Relaxed structures from a DFT study of the etch step (*CH2)2(*O)SiF + HF(g) + HF(g) → (*CH2)2SiF2 + *OH + HF(g) (HF breaking the Si-O back bond, with a second HF as the proton's relay; CH2 in place of two of the site's O neighbours) on α-cristobalite SiO2(101) with 4.9 single silanols per nm²

They can include metastable forms, forms that only their symmetry keeps from distorting, and reference structures, such as a clean host or a free molecule. Many lattices were held, and may come from another functional. Learned potentials proposed many of the starting structures, and made any amorphous part.

A slab (2 C, 2 F, 20 H, 61 O and 32 Si atoms), relaxed in r2SCAN+rVV10 with the first 40 atoms held:
117
Lattice="12.8567 0 0 -2.0524 12.6918 0 0 0 25" pbc="T T F"
H 7.08 2.814 6
H 3.353 5.987 6
H -0.375 9.16 6
H 8.755 12.333 6
H 1.73 0.184 6.474
H 10.859 3.357 6.474
H 7.132 6.53 6.474
H 3.405 9.703 6.474
O 5.86 1.102 7.332
O 2.133 4.275 7.332
O 11.262 7.448 7.332
O 7.535 10.621 7.332
Si 6.589 2.542 7.355
Si 2.862 5.715 7.355
Si -0.866 8.888 7.355
Si 8.264 12.061 7.355
Si 2.254 0.295 7.843
O 9.267 0.518 7.774
Si 11.383 3.467 7.843
O 5.539 3.691 7.774
Si 7.656 6.64 7.843
O 1.812 6.864 7.774
Si 3.929 9.813 7.843
O 10.941 10.037 7.774
O 0 2.816 7.898
O 9.129 5.989 7.898
O 5.402 9.162 7.898
O 1.675 12.335 7.898
Si 5.232 0.017 8.345
O 2.383 1.84 8.29
Si 1.505 3.19 8.345
O 11.512 5.013 8.29
Si 10.634 6.363 8.345
O 7.785 8.186 8.29
Si 6.907 9.536 8.345
O 4.058 11.358 8.29
O 7.806 2.577 8.414
O 4.078 5.75 8.414
O 0.351 8.923 8.414
O 9.481 12.096 8.414
Si 10.779 11.24 8.845
Si 9.097 1.711 8.864
O 10.405 2.663 8.873
Si 5.377 4.894 8.852
O 6.68 5.849 8.865
Si 1.649 8.066 8.855
O 2.954 9.022 8.864
O -0.77 12.19 8.864
O 1.567 3.945 9.766
O 10.625 7.012 9.824
O 6.991 10.134 9.829
O 5.295 0.596 9.862
O 5.183 4.318 10.348
O 10.56 10.676 10.337
O 8.841 1.087 10.355
O 1.438 7.526 10.363
H 5.516 11.984 10.684
O 0.301 2.183 11.122
Si 0.911 3.676 11.204
Si 4.6 0.466 11.328
O 9.158 5.4 11.279
Si 9.962 6.807 11.281
O 5.362 8.643 11.335
Si 6.256 9.986 11.254
O 5.311 11.319 11.358
O 1.763 11.731 11.364
O 3.516 1.693 11.487
O -0.198 4.795 11.547
O 8.976 8.04 11.625
O 11.034 0.849 11.782
Si 9.491 1.334 11.85
Si 5.652 4.56 11.882
Si 1.907 7.698 11.905
Si 11.074 10.895 11.853
O -0.335 10.207 12.041
O 9.503 2.928 12.141
O 7.116 3.927 12.129
O 3.38 7.081 12.111
Si 12.538 1.169 12.22
O 5.763 6.134 12.223
O -1.567 12.459 12.216
O 2.059 3.771 12.334
Si 8.672 4.296 12.369
O 11.144 6.799 12.384
Si 4.913 7.496 12.404
O 2.016 9.255 12.354
O 7.386 9.971 12.407
Si 1.182 10.637 12.4
H 6.258 1.712 12.474
C 5.755 0.766 12.731
Si 3.309 2.8 12.664
Si -0.417 5.899 12.725
O 4.61 3.754 12.828
O 0.863 6.884 12.835
Si 8.75 9.162 12.783
O 9.993 10.2 12.829
C 8.802 0.334 13.243
H 7.345 12.105 13.224
H 5.111 1.053 13.573
Si 5.016 12.538 13.625
O -0.23 1.883 13.687
F 4.797 10.952 13.824
O 8.859 4.854 13.876
O 5.214 8.018 13.909
O 1.303 11.379 13.854
H 9.154 0.884 14.129
H 0.658 1.885 14.079
O 2.867 2.049 14.051
O -0.758 5.135 14.12
H 5.014 8.942 14.104
H 3.118 1.126 14.173
H -0.495 4.208 14.188
H 9.755 5.052 14.179
O 8.627 8.525 14.259
H 7.834 8.015 14.457
H 1.157 10.853 14.645
F 6.848 0.324 15.144

A slab (2 C, 2 F, 20 H, 61 O and 32 Si atoms), relaxed in r2SCAN+rVV10 with the first 40 atoms held:
117
Lattice="12.8567 0 0 -2.0524 12.6918 0 0 0 25" pbc="T T F"
H 7.08 2.814 6
H 3.353 5.987 6
H -0.375 9.16 6
H 8.755 12.333 6
H 1.73 0.184 6.474
H 10.859 3.357 6.474
H 7.132 6.53 6.474
H 3.405 9.703 6.474
O 5.86 1.102 7.332
O 2.133 4.275 7.332
O 11.262 7.448 7.332
O 7.535 10.621 7.332
Si 6.589 2.542 7.355
Si 2.862 5.715 7.355
Si -0.866 8.888 7.355
Si 8.264 12.061 7.355
Si 2.254 0.295 7.843
O 9.267 0.518 7.774
Si 11.383 3.467 7.843
O 5.539 3.691 7.774
Si 7.656 6.64 7.843
O 1.812 6.864 7.774
Si 3.929 9.813 7.843
O 10.941 10.037 7.774
O 0 2.816 7.898
O 9.129 5.989 7.898
O 5.402 9.162 7.898
O 1.675 12.335 7.898
Si 5.232 0.017 8.345
O 2.383 1.84 8.29
Si 1.505 3.19 8.345
O 11.512 5.013 8.29
Si 10.634 6.363 8.345
O 7.785 8.186 8.29
Si 6.907 9.536 8.345
O 4.058 11.358 8.29
O 7.806 2.577 8.414
O 4.078 5.75 8.414
O 0.351 8.923 8.414
O 9.481 12.096 8.414
Si 10.78 11.24 8.849
Si 9.097 1.712 8.865
O 10.406 2.663 8.873
Si 5.379 4.893 8.851
O 6.679 5.851 8.863
Si 1.649 8.065 8.854
O 2.954 9.021 8.865
O -0.772 12.192 8.864
O 1.56 3.946 9.766
O 10.648 7.023 9.817
O 6.972 10.129 9.833
O 5.275 0.609 9.856
O 5.207 4.3 10.343
O 10.574 10.68 10.347
O 8.839 1.106 10.363
O 1.436 7.513 10.357
H 5.5 12.003 10.682
O 0.287 2.199 11.136
Si 0.897 3.692 11.204
O 9.138 5.415 11.226
Si 4.575 0.506 11.323
Si 9.953 6.815 11.253
Si 6.238 10.012 11.266
O 5.365 8.663 11.391
O 5.294 11.342 11.358
O 1.734 11.774 11.375
O 3.491 1.736 11.481
O -0.213 4.819 11.533
O 8.968 8.053 11.58
O 11.024 0.871 11.798
Si 9.484 1.36 11.86
Si 5.656 4.586 11.876
Si 1.901 7.707 11.898
Si 11.075 10.903 11.871
O 9.505 2.959 12.143
O 3.362 7.073 12.122
O -0.327 10.244 12.086
Si 12.528 1.185 12.236
O 7.121 3.972 12.179
O 5.767 6.166 12.163
O -1.591 12.469 12.236
H 6.349 1.72 12.256
O 2.035 3.804 12.342
O 2.026 9.269 12.305
Si 8.685 4.333 12.354
O 11.107 6.804 12.388
Si 4.887 7.501 12.429
O 7.394 10.022 12.4
Si 1.204 10.653 12.415
C 5.781 0.87 12.666
Si 3.296 2.843 12.661
Si -0.435 5.919 12.712
Si 8.728 9.162 12.741
O 4.595 3.801 12.819
O 0.834 6.914 12.827
O 9.988 10.18 12.829
H 7.3 12.136 13.238
C 8.787 0.383 13.262
H 5.207 1.333 13.478
Si 4.983 12.646 13.643
O -0.231 1.9 13.703
O 8.966 4.957 13.83
F 4.725 11.086 13.868
O 1.371 11.324 13.895
O 5.011 7.988 13.961
H 9.164 0.924 14.143
H 0.656 1.882 14.097
O 2.866 2.101 14.055
H 9.892 4.956 14.12
O -0.791 5.148 14.103
H 3.198 1.215 14.243
H -0.449 4.25 14.208
O 8.411 8.447 14.163
H 8.774 7.572 14.332
H 5.856 8.334 14.271
H 1.794 10.793 14.575
F 6.796 0.508 15.133

A slab (2 C, 2 F, 20 H, 61 O and 32 Si atoms), relaxed in r2SCAN+rVV10 with the first 40 atoms held:
117
Lattice="12.8567 0 0 -2.0524 12.6918 0 0 0 25" pbc="T T F"
H 7.08 2.814 6
H 3.353 5.987 6
H -0.375 9.16 6
H 8.755 12.333 6
H 1.73 0.184 6.474
H 10.859 3.357 6.474
H 7.132 6.53 6.474
H 3.405 9.703 6.474
O 5.86 1.102 7.332
O 2.133 4.275 7.332
O 11.262 7.448 7.332
O 7.535 10.621 7.332
Si 6.589 2.542 7.355
Si 2.862 5.715 7.355
Si -0.866 8.888 7.355
Si 8.264 12.061 7.355
Si 2.254 0.295 7.843
O 9.267 0.518 7.774
Si 11.383 3.467 7.843
O 5.539 3.691 7.774
Si 7.656 6.64 7.843
O 1.812 6.864 7.774
Si 3.929 9.813 7.843
O 10.941 10.037 7.774
O 0 2.816 7.898
O 9.129 5.989 7.898
O 5.402 9.162 7.898
O 1.675 12.335 7.898
Si 5.232 0.017 8.345
O 2.383 1.84 8.29
Si 1.505 3.19 8.345
O 11.512 5.013 8.29
Si 10.634 6.363 8.345
O 7.785 8.186 8.29
Si 6.907 9.536 8.345
O 4.058 11.358 8.29
O 7.806 2.577 8.414
O 4.078 5.75 8.414
O 0.351 8.923 8.414
O 9.481 12.096 8.414
Si 10.779 11.24 8.845
Si 9.097 1.71 8.864
O 10.405 2.663 8.873
Si 5.377 4.894 8.852
O 6.68 5.849 8.865
Si 1.649 8.066 8.856
O 2.954 9.021 8.864
O -0.771 12.19 8.864
O 1.567 3.944 9.766
O 10.625 7.012 9.824
O 6.992 10.135 9.829
O 5.296 0.598 9.861
O 5.183 4.318 10.348
O 10.559 10.676 10.337
O 8.842 1.086 10.356
O 1.437 7.529 10.364
H 5.522 11.987 10.682
O 0.297 2.183 11.121
Si 0.91 3.676 11.204
Si 4.6 0.467 11.327
O 9.158 5.4 11.281
Si 9.962 6.807 11.282
O 5.362 8.645 11.335
Si 6.256 9.988 11.254
O 5.313 11.323 11.355
O 1.768 11.73 11.363
O 3.515 1.693 11.485
O -0.197 4.797 11.547
O 8.976 8.041 11.626
O 11.033 0.848 11.786
Si 9.49 1.333 11.852
Si 5.651 4.561 11.882
Si 1.907 7.7 11.906
Si 11.074 10.895 11.853
O -0.335 10.207 12.04
O 9.501 2.927 12.141
O 7.116 3.929 12.13
O 3.379 7.083 12.11
Si 12.538 1.169 12.22
O 5.761 6.135 12.222
O -1.567 12.459 12.215
O 2.057 3.768 12.336
H 6.281 1.704 12.44
Si 8.672 4.296 12.371
O 11.144 6.8 12.384
Si 4.913 7.498 12.403
O 2.015 9.257 12.357
O 7.387 9.973 12.406
Si 1.181 10.64 12.399
C 5.763 0.774 12.722
Si 3.308 2.799 12.663
Si -0.416 5.9 12.725
O 4.608 3.754 12.827
O 0.863 6.886 12.836
Si 8.749 9.163 12.783
O 9.994 10.2 12.83
C 8.801 0.334 13.246
H 7.345 12.106 13.229
H 5.13 1.091 13.561
Si 5.013 12.538 13.623
O -0.226 1.884 13.688
F 4.792 10.951 13.817
O 8.859 4.853 13.877
O 5.213 8.02 13.909
O 1.296 11.389 13.85
O 2.872 2.042 14.049
H 9.15 0.886 14.132
H 0.663 1.887 14.077
O -0.756 5.135 14.119
H 5.006 8.942 14.105
H 3.118 1.116 14.16
H -0.496 4.207 14.186
H 9.755 5.054 14.18
O 8.624 8.527 14.259
H 7.827 8.023 14.459
H 1.104 10.88 14.642
F 6.839 0.319 15.142

A slab (2 C, 2 F, 20 H, 61 O and 32 Si atoms), relaxed in r2SCAN+rVV10 with the first 40 atoms held:
117
Lattice="12.8567 0 0 -2.0524 12.6918 0 0 0 25" pbc="T T F"
H 7.08 2.814 6
H 3.353 5.987 6
H -0.375 9.16 6
H 8.755 12.333 6
H 1.73 0.184 6.474
H 10.859 3.357 6.474
H 7.132 6.53 6.474
H 3.405 9.703 6.474
O 5.86 1.102 7.332
O 2.133 4.275 7.332
O 11.262 7.448 7.332
O 7.535 10.621 7.332
Si 6.589 2.542 7.355
Si 2.862 5.715 7.355
Si -0.866 8.888 7.355
Si 8.264 12.061 7.355
Si 2.254 0.295 7.843
O 9.267 0.518 7.774
Si 11.383 3.467 7.843
O 5.539 3.691 7.774
Si 7.656 6.64 7.843
O 1.812 6.864 7.774
Si 3.929 9.813 7.843
O 10.941 10.037 7.774
O 0 2.816 7.898
O 9.129 5.989 7.898
O 5.402 9.162 7.898
O 1.675 12.335 7.898
Si 5.232 0.017 8.345
O 2.383 1.84 8.29
Si 1.505 3.19 8.345
O 11.512 5.013 8.29
Si 10.634 6.363 8.345
O 7.785 8.186 8.29
Si 6.907 9.536 8.345
O 4.058 11.358 8.29
O 7.806 2.577 8.414
O 4.078 5.75 8.414
O 0.351 8.923 8.414
O 9.481 12.096 8.414
Si 5.379 4.894 8.849
Si 10.781 11.24 8.85
Si 9.097 1.711 8.865
O 10.406 2.663 8.873
O 6.679 5.852 8.863
Si 1.65 8.065 8.853
O 2.954 9.021 8.864
O -0.772 12.193 8.863
O 1.56 3.945 9.768
O 10.647 7.025 9.816
O 6.971 10.134 9.832
O 5.265 0.616 9.852
O 5.214 4.297 10.341
O 8.834 1.105 10.364
O 1.442 7.505 10.354
O 10.585 10.68 10.35
H 5.514 12.023 10.689
O 0.27 2.214 11.142
Si 0.89 3.703 11.205
O 9.14 5.421 11.232
Si 4.567 0.527 11.321
Si 9.952 6.822 11.253
Si 6.233 10.022 11.263
O 5.355 8.677 11.385
O 5.295 11.355 11.356
O 1.734 11.793 11.387
O 3.48 1.754 11.478
O -0.213 4.838 11.528
O 8.967 8.061 11.576
O 11.016 0.868 11.797
Si 9.479 1.361 11.861
Si 5.658 4.596 11.872
Si 1.906 7.715 11.894
Si 11.078 10.912 11.876
H 6.403 1.702 12.145
O 9.501 2.96 12.14
O 5.773 6.179 12.143
O 3.365 7.082 12.134
O -0.322 10.264 12.109
Si 12.519 1.192 12.238
O 7.121 3.984 12.189
O -1.594 12.48 12.233
O 2.024 3.813 12.349
O 2.037 9.282 12.276
Si 8.687 4.337 12.359
O 11.106 6.819 12.389
Si 4.894 7.51 12.425
O 7.39 10.03 12.397
Si 1.214 10.662 12.424
C 5.801 0.918 12.63
Si 3.292 2.86 12.662
Si -0.433 5.937 12.71
Si 8.724 9.171 12.736
O 4.588 3.825 12.814
O 0.835 6.933 12.826
O 9.986 10.188 12.828
H 7.287 12.134 13.242
C 8.781 0.385 13.267
H 5.279 1.47 13.421
Si 4.968 12.679 13.636
O -0.247 1.901 13.708
O 8.978 4.954 13.835
F 4.662 11.126 13.863
O 1.391 11.287 13.922
O 5.042 7.994 13.956
H 9.162 0.925 14.147
H 0.631 1.865 14.117
O 2.882 2.121 14.061
H 9.905 4.957 14.119
O -0.79 5.163 14.1
H -0.436 4.272 14.212
O 8.398 8.456 14.157
H 3.248 1.254 14.269
H 8.797 7.6 14.346
H 5.909 8.281 14.265
H 2.013 10.838 14.502
F 6.768 0.55 15.121

A slab (2 C, 2 F, 20 H, 61 O and 32 Si atoms), relaxed in r2SCAN+rVV10 with the first 40 atoms held:
117
Lattice="12.8567 0 0 -2.0524 12.6918 0 0 0 25" pbc="T T F"
H 7.08 2.814 6
H 3.353 5.987 6
H -0.375 9.16 6
H 8.755 12.333 6
H 1.73 0.184 6.474
H 10.859 3.357 6.474
H 7.132 6.53 6.474
H 3.405 9.703 6.474
O 5.86 1.102 7.332
O 2.133 4.275 7.332
O 11.262 7.448 7.332
O 7.535 10.621 7.332
Si 6.589 2.542 7.355
Si 2.862 5.715 7.355
Si -0.866 8.888 7.355
Si 8.264 12.061 7.355
Si 2.254 0.295 7.843
O 9.267 0.518 7.774
Si 11.383 3.467 7.843
O 5.539 3.691 7.774
Si 7.656 6.64 7.843
O 1.812 6.864 7.774
Si 3.929 9.813 7.843
O 10.941 10.037 7.774
O 0 2.816 7.898
O 9.129 5.989 7.898
O 5.402 9.162 7.898
O 1.675 12.335 7.898
Si 5.232 0.017 8.345
O 2.383 1.84 8.29
Si 1.505 3.19 8.345
O 11.512 5.013 8.29
Si 10.634 6.363 8.345
O 7.785 8.186 8.29
Si 6.907 9.536 8.345
O 4.058 11.358 8.29
O 7.806 2.577 8.414
O 4.078 5.75 8.414
O 0.351 8.923 8.414
O 9.481 12.096 8.414
Si 5.38 4.894 8.849
Si 10.782 11.24 8.848
Si 9.1 1.709 8.875
O 10.407 2.667 8.868
O 6.681 5.85 8.865
Si 1.649 8.064 8.85
O 2.954 9.023 8.872
O -0.771 12.195 8.867
O 5.141 0.65 9.821
O 1.581 3.917 9.784
O 10.673 7.019 9.817
O 6.953 10.166 9.825
O 1.447 7.477 10.341
O 10.601 10.664 10.346
O 8.89 1.145 10.391
O 5.216 4.315 10.352
O 0.339 2.156 11.176
Si 0.945 3.649 11.232
O 9.245 5.345 11.229
O 5.531 8.436 11.234
Si 10.016 6.769 11.263
Si 6.264 9.879 11.252
Si 4.622 0.513 11.353
H 6.829 1.073 11.537
O 5.156 11.034 11.543
O 1.944 11.71 11.522
O -0.163 4.774 11.573
O 9.001 7.975 11.607
O 3.477 1.638 11.671
H 4.259 10.701 11.669
O 11.079 0.812 11.807
Si 9.548 1.326 11.886
Si 5.729 4.53 11.874
Si 1.968 7.651 11.864
Si -1.722 10.858 11.862
O 3.435 7.004 12.041
O -0.248 10.22 12.038
O 7.201 3.913 12.112
O 9.592 2.915 12.241
O 2.135 9.217 12.245
C 6.091 0.958 12.34
Si 12.579 1.127 12.261
O 5.847 6.078 12.283
O -1.534 12.416 12.256
O 2.083 3.765 12.374
Si 8.753 4.286 12.361
O 11.183 6.788 12.385
Si 4.959 7.421 12.369
O 7.442 9.962 12.361
Si 1.269 10.572 12.467
H 5.936 1.971 12.715
Si -0.368 5.898 12.73
Si 8.776 9.116 12.737
Si 3.343 2.836 12.764
O 4.681 3.746 12.831
O 0.918 6.878 12.824
O 10.056 10.111 12.816
H 7.193 12.009 13.151
C 8.853 0.329 13.293
Si 7.061 0.223 13.685
O -0.195 1.821 13.739
O 8.966 4.959 13.829
O 5.032 8.098 13.835
O 1.313 11.041 14.018
O -0.724 5.163 14.14
H 9.387 0.732 14.166
H 0.653 1.721 14.194
O 2.963 2.244 14.233
H 9.874 4.934 14.167
H 5.901 8.3 14.202
O 8.439 8.435 14.173
F 4.511 11.469 14.17
H -0.35 4.285 14.282
H 8.797 7.559 14.354
H 2.157 10.93 14.471
H 3.63 1.774 14.742
F 6.769 1.108 14.991

A slab (2 C, 2 F, 20 H, 61 O and 32 Si atoms), relaxed in r2SCAN+rVV10 with the first 40 atoms held:
117
Lattice="12.8567 0 0 -2.0524 12.6918 0 0 0 25" pbc="T T F"
H 7.08 2.814 6
H 3.353 5.987 6
H -0.375 9.16 6
H 8.755 12.333 6
H 1.73 0.184 6.474
H 10.859 3.357 6.474
H 7.132 6.53 6.474
H 3.405 9.703 6.474
O 5.86 1.102 7.332
O 2.133 4.275 7.332
O 11.262 7.448 7.332
O 7.535 10.621 7.332
Si 6.589 2.542 7.355
Si 2.862 5.715 7.355
Si -0.866 8.888 7.355
Si 8.264 12.061 7.355
Si 2.254 0.294 7.843
O 9.266 0.518 7.774
Si 11.383 3.467 7.843
O 5.539 3.691 7.774
Si 7.656 6.64 7.843
O 1.812 6.864 7.774
Si 3.929 9.813 7.843
O 10.942 10.037 7.774
O 0 2.816 7.898
O 9.129 5.989 7.898
O 5.402 9.162 7.898
O 1.675 12.335 7.898
Si 5.232 0.017 8.345
O 2.383 1.84 8.29
Si 1.505 3.19 8.345
O 11.512 5.013 8.29
Si 10.634 6.363 8.345
O 7.785 8.186 8.29
Si 6.907 9.536 8.345
O 4.058 11.358 8.29
O 7.806 2.577 8.414
O 4.078 5.75 8.414
O 0.351 8.923 8.414
O 9.48 12.096 8.414
Si 1.65 8.064 8.849
Si 10.783 11.24 8.849
Si 9.102 1.709 8.876
O 10.407 2.668 8.868
Si 5.382 4.894 8.853
O 6.683 5.85 8.865
O 2.955 9.024 8.874
O -0.773 12.196 8.869
O 5.089 0.696 9.789
O 1.589 3.894 9.797
O 10.696 7.039 9.808
O 6.93 10.169 9.828
O 1.463 7.473 10.341
O 10.611 10.655 10.346
O 8.909 1.141 10.393
O 5.23 4.323 10.362
O 0.362 2.15 11.236
O 9.306 5.358 11.218
O 5.696 8.296 11.212
Si 4.633 0.485 11.331
Si 1.001 3.628 11.268
Si 10.072 6.781 11.265
Si 6.306 9.795 11.268
H 6.88 0.299 11.462
O 1.975 11.673 11.468
O -0.088 4.765 11.629
O 9.05 7.971 11.635
O 3.491 1.569 11.745
H 4.224 10.465 11.666
O 5.121 10.822 11.674
O 11.1 0.76 11.793
Si 2.028 7.646 11.848
Si 9.59 1.338 11.875
Si 5.786 4.474 11.878
Si -1.682 10.837 11.853
H 6.41 1.875 11.954
O 7.281 3.882 12.042
O 3.499 6.998 11.991
O -0.21 10.185 12.008
C 6.21 0.818 12.156
O 9.697 2.932 12.187
O 2.197 9.213 12.224
O -1.488 12.393 12.247
Si 12.593 1.085 12.279
Si 8.822 4.279 12.328
O 2.169 3.732 12.385
O 5.873 5.995 12.376
O 11.254 6.799 12.37
Si 5.027 7.362 12.365
O 7.499 9.967 12.351
Si 1.304 10.554 12.435
Si 3.412 2.791 12.812
O 4.793 3.627 12.832
Si -0.302 5.919 12.75
O 0.996 6.883 12.836
Si 8.822 9.121 12.754
O 10.113 10.099 12.832
H 7.056 12.071 13.181
C 8.85 0.436 13.326
Si 7.054 0.496 13.716
O -0.229 1.724 13.78
O 9.003 4.926 13.811
O 5.067 8.102 13.803
O 1.33 11.038 13.98
H 9.462 0.779 14.174
H 9.905 4.904 14.163
O -0.684 5.242 14.183
H 5.93 8.279 14.196
O 8.461 8.462 14.194
H 0.566 1.544 14.295
O 3.067 2.255 14.307
H -0.208 4.445 14.437
H 8.878 7.627 14.429
H 2.193 11.082 14.408
F 4.482 11.856 14.441
F 6.728 1.637 14.788
H 3.803 2.031 14.884

A slab (2 C, 2 F, 20 H, 61 O and 32 Si atoms), relaxed in r2SCAN+rVV10 with the first 40 atoms held:
117
Lattice="12.8567 0 0 -2.0524 12.6918 0 0 0 25" pbc="T T F"
H 7.08 2.814 6
H 3.353 5.987 6
H -0.375 9.16 6
H 8.755 12.333 6
H 1.73 0.184 6.474
H 10.859 3.357 6.474
H 7.132 6.53 6.474
H 3.405 9.703 6.474
O 5.86 1.102 7.332
O 2.133 4.275 7.332
O 11.262 7.448 7.332
O 7.535 10.621 7.332
Si 6.589 2.542 7.355
Si 2.862 5.715 7.355
Si -0.866 8.888 7.355
Si 8.264 12.061 7.355
Si 2.254 0.295 7.843
O 9.267 0.518 7.774
Si 11.383 3.467 7.843
O 5.539 3.691 7.774
Si 7.656 6.64 7.843
O 1.812 6.864 7.774
Si 3.929 9.813 7.843
O 10.941 10.037 7.774
O 0 2.816 7.898
O 9.129 5.989 7.898
O 5.402 9.162 7.898
O 1.675 12.335 7.898
Si 5.232 0.017 8.345
O 2.383 1.84 8.29
Si 1.505 3.19 8.345
O 11.512 5.013 8.29
Si 10.634 6.363 8.345
O 7.785 8.186 8.29
Si 6.907 9.536 8.345
O 4.058 11.358 8.29
O 7.806 2.577 8.414
O 4.078 5.75 8.414
O 0.351 8.923 8.414
O 9.481 12.096 8.414
Si 5.379 4.896 8.847
Si 10.779 11.239 8.845
Si 9.098 1.711 8.862
O 10.405 2.663 8.873
O 6.68 5.851 8.864
Si 1.649 8.064 8.852
O 2.952 9.022 8.865
O -0.772 12.191 8.864
O 1.569 3.937 9.77
O 10.632 7.02 9.821
O 6.994 10.146 9.824
O 5.269 0.592 9.873
O 5.199 4.323 10.346
O 1.441 7.489 10.345
O 10.561 10.665 10.334
O 8.841 1.085 10.352
H 5.525 12.016 10.711
O 0.295 2.178 11.129
Si 0.915 3.665 11.208
O 9.182 5.405 11.279
Si 9.978 6.815 11.282
O 5.359 8.668 11.325
Si 6.262 10.004 11.251
Si 4.589 0.474 11.353
O 5.32 11.335 11.369
O 1.73 11.752 11.4
O 3.543 1.734 11.545
O -0.191 4.79 11.55
O 8.985 8.039 11.631
O 11.037 0.827 11.773
Si 9.501 1.334 11.842
Si 11.087 10.879 11.848
Si 5.698 4.595 11.862
Si 1.929 7.676 11.878
O -0.33 10.176 12.032
O 9.538 2.93 12.122
O 7.147 3.933 12.119
O 3.404 7.057 12.082
Si 12.542 1.146 12.214
O 5.82 6.171 12.186
O -1.552 12.444 12.201
O 2.057 3.763 12.342
O 2.045 9.239 12.282
Si 8.705 4.294 12.363
O 11.166 6.808 12.38
Si 4.928 7.506 12.381
O 7.396 9.979 12.399
Si 1.188 10.606 12.402
Si 3.353 2.868 12.699
Si -0.399 5.902 12.721
C 5.685 0.694 12.817
H 6.039 1.737 12.788
O 4.649 3.831 12.834
O 0.891 6.876 12.828
Si 8.755 9.167 12.782
O 10.002 10.199 12.831
C 8.797 0.361 13.243
H 7.335 12.128 13.232
H 4.925 0.678 13.615
O -0.23 1.842 13.692
Si 5.024 12.54 13.651
O 8.892 4.841 13.873
O 5.206 8.021 13.894
F 4.856 10.949 13.866
O 1.326 11.234 13.896
H 9.152 0.917 14.125
O 2.98 2.205 14.142
O -0.745 5.147 14.121
H 5.013 8.947 14.087
H 0.615 1.735 14.15
H -0.45 4.232 14.208
H 9.788 5.047 14.172
O 8.619 8.534 14.259
H 7.817 8.035 14.45
H 1.183 10.649 14.644
H 3.662 2.102 14.809
F 6.884 0.338 15.173
